Simulation summary

compound; symmetry; case; theory; remark; result
4H-SiC; P63mc; B on Si's site next to Cl on C's site, 4H polytype, charge -1, spin 1/2, on the hexagonal site of C and the quasi-cubic site of Si, about C1 symmetry, nucleus: B with 3 C at 1.65 Å, part of the defect, 3.91 Å from the atom with the most spin; r²SCAN on HSE06 geometries; -; "¹¹B quadrupolar coupling constant CQ 3.89 MHz; local spin population from Voronoi analysis 0.003 electrons"
oxygen atom transfer between Ir(CH2CHCH2)(CO)2 and N2O to give IrO(CH2CHCH2)(CO)2 and N2 in the gas phase; -; -; transition-state theory with Eckart tunneling on ωB97M-V//ωB97X-D3(BJ); "this method missed its lab check on rates; a far lower saddle may exist"; "log10 of the high-pressure-limit rate constant (cm³ molecule⁻¹ s⁻¹) at 100 °C -38.2; log10 of the high-pressure-limit rate constant (cm³ molecule⁻¹ s⁻¹) at 200 °C -32.9; log10 of the high-pressure-limit rate constant (cm³ molecule⁻¹ s⁻¹) at 300 °C -29.4; log10 of the high-pressure-limit rate constant (cm³ molecule⁻¹ s⁻¹) at 400 °C -26.9"
polar orthorhombic HfO2; Pca2_1; Zr_Hf-v_O, charge -1, spin 1/2, on the O site with 4 Hf at a mean 2.18 Å, about C1 symmetry, nucleus: Zr with 6 O at 2.10 to 2.42 Å, part of the defect and with the most spin; PBEsol on HSE06 geometries; the electron may be partly the host's own; local spin population from Voronoi analysis 0.326 electrons
vacant O site near the interface of SiO2 on the (001) surface of Si0.5Ge0.5 strained to Si; -; 0.9 Å into the Si0.5Ge0.5 from interface 1, total charge 0, reaction: Si-Si + H2O → Si-OH + H-Si; DFT (r2SCAN); "one path at one site in one model; the bonds that change differ from those named; the reactants have a lower arrangement; only H's modes are counted, with one too many at the saddle; not checked against measurements"; "forward-barrier shift from zero-point motion with hydrogen -0.055 eV; ZPE correction to the forward barrier (D) -0.039 eV; zero-point vibrational energy correction to the reverse activation barrier, ordinary hydrogen (¹H) 0.051 eV; zero-point correction to the reverse barrier with deuterium 0.036 eV; zero-point vibrational energy (ZPVE) correction to the energy of reaction, with H -0.105 eV; reaction-energy shift from zero-point motion for ²H -0.075 eV"
one N atom on free-standing graphene with a divacancy; -; where the atom lands; HSE06-D3(BJ) on r²SCAN+rVV10 geometries; "bonds of the sheet break open; the spin state depends on the k-mesh"; total magnetization 1 μB
aqueous oxidation of the Si-Si bond of Si(OH)3-SiH2PH2 (a cluster model of phosphorus-doped silicon) by peracetic acid; -; extra explicit H2O: 3, etchant: 1 mol/L, reaction type: multistep oxidation; LC-ωPBE-D3(BJ)/SMD//B3LYP-D4; "this method missed its lab check; in ωB97M-V/SMD it lies below a neighboring minimum, so is no barrier from that side"; free energy of the hydrogen-transfer transition state TS2 with respect to the isolated reactants at 25 °C 60.0 kJ mol⁻¹
reaction [Ru(C2O4)(H2O)4](aq) ⇌ [Ru(C2O4)(OH)(H2O)3]⁻(aq) + H⁺(aq); -; ligand, in any protonation state: oxalate; r²SCAN-D4/SMD//B3LYP-D4 with 12 explicit outer waters; "the same calculation in ωB97M-V/SMD missed its lab check; the method's mean absolute error on like measurements is 2.6 log units"; −log Ka at 25 °C 6.8
interfacial Cl at coincident Cu(111)/Mo(110); -; solute coverage 1 atom per 1.11 nm², 10:8 coincidence cell, 5.3° rotation, Mo strained 0.3% and -1.7%; DFT (r2SCAN); "not checked against measurements; an idealized interface, with no sites tried inside the Mo; the conductor would break within itself first"; energy change on moving the solute from a substitutional site in bulk copper to the molybdenum fracture surface (negative if bound) -4.70 eV
gaseous Rh(OAc); -; name: (acetato)rhodium; G0W0@ωB97X-D3(BJ)//ωB97X-D3(BJ); not checked against measurements; "IE of occupied level 1, numbered from the top with degenerate levels merged 8.7 eV; IE of occupied level 2, numbered from the top with degenerate levels merged 9.0 eV; IE of occupied level 3, numbered from the top with degenerate levels merged 9.6 eV; IE of occupied level 4, numbered from the top with degenerate levels merged 9.9 eV; IE of occupied level 5, numbered from the top with degenerate levels merged 10.3 eV; IE of occupied level 6, numbered from the top with degenerate levels merged 10.3 eV"
wurtzite Al0.67Sc0.33N with Hf on 4.17% of the cation sites and C on 4.17% of the anion sites; -; stress-free, one quasi-random Al30Sc16Hf2C2N46 cell, uniform polarization reversal through the layered hexagonal structure; r²SCAN+rVV10; not checked against measurements; "switching barrier Eb 75.5 meV per formula unit; relative energy of the reversed state (initial state = 0, dopants not redistributed) 7.5 meV per formula unit; spontaneous polarization Ps (half the switched charge along c) 101.6 μC/cm2"
interstitial C at the coincidence interface of Si-terminated CoSi2(111) with two sheets of graphene; -; one solute atom per 1.10 nm², matched at 3:7 surface cells, rotated by 10.9°, graphene strained by 0.1% and 0.1%; RPBE+D4; "not checked against measurements; an idealized interface, with no sites tried inside the graphene; it's nearly two separate defects in one place"; segregation energy from its most stable form, which pushes one Co off its site into an interstice, in bulk CoSi2 (negative if bound) (most stable site) -0.91 eV
gaseous LaCp2H⁺; -; doublet, rearranged, cation of: bis(cyclopentadienyl)hydridolanthanum; ωB97X-D3(BJ); -; zero-point energy correction 4.848 eV
cation-codoped polar orthorhombic HfO2 containing Sc (12.5% of cation sites) and Mo (6.25% of cation sites); -; fully relaxed, one Hf26Sc4Mo2O64 special quasirandom structure (SQS), single-domain, x_1 along the long axis and x_3 along P, with P referenced to fluorite; DFT (r2SCAN); not checked against measurements; "stress-form piezoelectric constant (e33) -1.60 C m⁻²; stress-form piezoelectric constant (e31) -2.67 C m⁻²; stress-form piezoelectric constant (e32) -1.77 C m⁻²; stress-form piezoelectric constant (e15) -0.49 C m⁻²; stress-form piezoelectric constant (e24) 0.55 C m⁻²"
amorphous-phase Ga2O3; -; "Ga atom (bonded to 4 O; to 5 O without the defect; 2.27 Å from the defect) at an O vacancy holding one H (charge +1; as H on metal; the missing O was bonded to 3 Ga; nearest metals Ga at 1.7 Å, Ga at 2.1 Å, Ga at 2.3 Å, Ga at 3.3 Å and Ga at 3.3 Å)"; DFT (r2SCAN); "such values missed their lab check; a learned potential made the glass"; "⁷¹Ga NMR quadrupolar coupling parameter C_Q 31.9 MHz; asymmetry ηQ of the quadrupole coupling tensor 0.40"
amorphous HfO2 on amorphous InGaZnO4; -; "O atom (bonded to 1 In at 2.07 Å, 1 Hf at 2.07 Å and 2 Zn at 2.18 to 2.25 Å; bonded to the added Hf; 2.5 Å into the amorphous InGaZnO4 from the interface) at Hf on Ga's site with added H (charge +2; 2.3 Å into the amorphous InGaZnO4 from the interface) in a stack"; PBEsol ΔSCF on HSE06 geometries; "atoms' shifts narrowly missed their lab check; one small model of the interface; includes a wider rearrangement of the stack"; "oxygen 1s binding energy minus its average over the interior of the amorphous InGaZnO4 lacking the defect 0.06 eV; O 1s ΔBE (initial-state part, ref. mean BE inside a-InGaZnO4 without the defect) 0.16 eV; final-state relaxation component of the oxygen 1s photoemission shift from the average line inside the amorphous InGaZnO4 before the defect is introduced -0.10 eV"
Si2N2O; Cmc2_1; B_Si-N_O, charge -1, spin 1/2, about C1 symmetry, nucleus: Si with 4 N at 1.69 to 1.75 Å, 1.69 Å from the atom with the most spin; DD-PBE0 on HSE06 geometries; -; local spin population from Voronoi analysis 0.014 electrons
reaction RuCp2* → Ru(cyclo[CCHCHCHCH])(Cp)* + H* on Al-terminated RuAl(100) precovered with 22.3 Ru per nm²; -; lateral cell area: 1.61 nm²; harmonic transition-state theory on optB88-vdW//rev-vdW-DF2; "the same calculation in rev-vdW-DF2 missed its lab check on clean surfaces' barriers; an adsorbate's ring lies on the surface, and has nearly left its metal; it may split as it lands; the program warned about an electronic state; the search may have missed a lower arrangement of the layer; may be too fast, as any rise to the separated fragments isn't counted"; "log10(kf/s⁻¹) at 200 °C 3.1; log10(kf/s⁻¹) at 300 °C 4.9; log10(kf/s⁻¹) at 400 °C 6.2"
wurtzite GaN; -; Li_Ga-F_i, charge -2, spin 1/2, about Cs symmetry, nucleus: N with 3 Ga at 1.88 to 1.93 Å, with the most spin; r²SCAN on HSE06 geometries; in a test radical the isotropic part was over 25% off the all-electron value; "isotropic hyperfine parameter A_iso of ¹⁴N 60.6 MHz; ¹⁴N anisotropic hyperfine constant b (A∥ = a + 2b) 38.6 MHz"
gas-phase abstraction from IrH(CO)4 by atomic chlorine to form Ir(CO)4 and HCl; -; -; ωB97M-V//ωB97X-D3(BJ); -; "quantum tunnelling correction factor at 100 °C from the Eckart model for the highest transition state 1; quantum tunnelling correction factor at 200 °C from the Eckart model for the highest transition state 1; quantum tunnelling correction factor at 300 °C from the Eckart model for the highest transition state 1; quantum tunnelling correction factor at 400 °C from the Eckart model for the highest transition state 1"
polar o-Hf0.5Zr0.5O2 with 6.25% of the cations replaced by K and 4.69% of the O sites left vacant as compensation; -; fully relaxed Hf15Zr15K2O61 supercell, one special quasi-random structure; HSE06 on r²SCAN+rVV10 geometries; "not checked against measurements; a more distorted form of the stress-free polar phase is lower"; calculated Eg (counting any defect levels) 5.05 eV
perovskite SrZrO3 with 4 Zr replaced by Hf in a supercell of 8 formula units; -; space group P-1, single quasi-random configuration, relaxed stress-free cell; r²SCAN+rVV10; not checked against measurements; "Zr-site ECoN 6; max. Zr displacement from ideal site 0.00 Å; average distance from Hf to its bonded neighbors 2.081 Å; shortest Hf–ligand distance 2.076 Å; Hf-site ECoN 6; max. Hf displacement from ideal site 0.00 Å"
HfZrO4; Pc; Al_Zr-W_Hf, polar orthorhombic phase, Hf and Zr in alternate (001) planes, charge -2, spin 3/2, about C1 symmetry, nucleus: Zr with 7 O at 2.05 to 2.24 Å, 3.42 Å from the atom with the most spin; hybrid DFT (HSE06); "hardly checked against measurements for such a metal; the isotropic part lacks core polarization"; ⁹¹Zr anisotropic hyperfine coupling constant b (A∥ = a + 2b) 0.29 MHz
amorphous Ga-Zn oxide (Ga:Zn = 1:1); -; "Ga atom (bonded to 4 O; 3.82 Å from the defect) at interstitial H (charge +1; as a hydroxyl; nearest metals Ga at 2.4 Å, Ga at 2.4 Å, Zn at 2.5 Å, Zn at 2.6 Å and Zn at 2.9 Å)"; DFT (r2SCAN); "such values missed their lab check; a learned potential made the glass"; "⁷¹Ga NMR quadrupolar coupling parameter C_Q 22.8 MHz; asymmetry ηQ of the quadrupole coupling tensor 0.53"
α-Al2O3(1-102) (hydroxylated, terminal OH: 4.1 nm⁻², bridging OH: 4.1 nm⁻²); -; "band of the bend of OH bonded to three Al (the 2nd highest in wavenumber of 4 such; one mode per cell) at the reacting site after the step O-H* + HfCl4 → O-HfCl3* + HCl, A_cell = 1.2 nm²"; DFT (PBEsol); "not checked against measurements; the product may have lower forms"; IIR per cell (E ⊥ surface) 6.6 km/mol
the reaction Sc(Me-amd)3* → Sc(CH3NC(CH3)NCH2)(Me-amd)2* + H* on Al/Sc-terminated Al3Sc(111) precovered with 10.3 Sc per nm²; -; 2.03 nm² cell, Me-amd: N,N'-dimethylacetamidinate; optB88-vdW//rev-vdW-DF2; "the same calculation in rev-vdW-DF2 missed its lab check on clean surfaces' barriers; the surface itself rearranges; the barrier may be too high, as the path starts above the reactants' lowest state"; energy barrier for the surface reaction from the adsorbed initial state 0.68 eV
a single Cu adatom on Ta(110) with Mn in a quarter of its top layer; -; -; DFT (PBEsol); "the clean slab's structure differs between functionals; the added element's arrangement is assumed"; "dTS(ad–Ta), shortest, lowest-barrier hop 2.48 Å; height above the topmost atom of the clean surface at the saddle point of the lowest-barrier hop 2.04 Å; Bader charge in the transition state (TS) of the easiest hop -0.34 e; adatom local spin magnetic moment, magnitude, by Hirshfeld analysis at the saddle of the minimum-barrier hop 0.00 μB"
first intermediate in the aqueous cleavage of the Sn-O bond of Sn(OH)3-OGa(OH)2(H2O) (a cluster model of an oxide of In, Ga, Zn or Sn, such as IGZO or ITO) by HF with H3O⁺; -; "3 further explicit waters, etchant at 1 mol/L, its parts already together, a path on which the metal first binds the new group; at this point: with the bond whole and a new group other than water on the metal"; B3LYP-D4/C-PCM; -; angle between the newly bound group and the leaving group at the reaction center 86 °
vapor-phase conversion of MoH3Cl2 and SiH4 into MoH4Cl and SiH3Cl by exchange of ligands; -; -; ωB97M-V//ωB97X-D3(BJ); -; "quantum tunnelling correction factor at 100 °C from the Eckart model for the highest transition state 1; quantum tunnelling correction factor at 200 °C from the Eckart model for the highest transition state 1; quantum tunnelling correction factor at 300 °C from the Eckart model for the highest transition state 1; quantum tunnelling correction factor at 400 °C from the Eckart model for the highest transition state 1"
near-interface Si vacancy bearing 4 H atoms in the Si3N4/Si(001) stack; -; Si side of interface 1, d = 1.2 Å; TASK; "one site in one model; one charge is only metastable; the same calculation in HSE06 missed its lab check"; +1/0 CTL with respect to the VBM of Si -0.78 eV
rhombohedral Bi2Se3; R-3m; interstitial Mg; r²SCAN+rVV10; -; Q_Bader(Mg), q = +2 1.67 e
SrZrO3 in the perovskite structure with 1 H_i and 1 Zr-site In per 8 f.u.; -; most favorable arrangement found, cell and ions relaxed, space group P1, referred to pseudo-cubic axes a ≤ b ≤ c; DFT (LDA); "not checked against measurements; includes local shifts around the defects"; "mean Zr polar displacement along the a axis 0.010 Å; mean polar displacement Δ_Zr along b 0.005 Å; site-averaged Zr polar displacement δc 0.018 Å; point-charge polarization with formal ionic charges 2.2 μC/cm2"
hexagonal La2O3; P-3m1; N on O's site next to a vacancy of La, charge +4, at a 4-fold site of O, C1 symmetry, local vibrational mode: the 2nd highest of 6; DFT (r2SCAN); -; "fraction of the mode's kinetic energy localized on the defect's N atom 0.69; fraction of the mode's kinetic energy on an O atom 1.24 Å from the defect's N (larger fraction of 2 such atoms) 0.11; KE(O)/KE(mode) for O at 1.24 Å from defect N (lower ratio of 2 such atoms) 0.10; fractional contribution to the kinetic energy of the mode from one oxygen atom located 1.28 Å from the defect nitrogen 0.09; vibration angle of the defect's N atom with respect to the c-axis 35 °"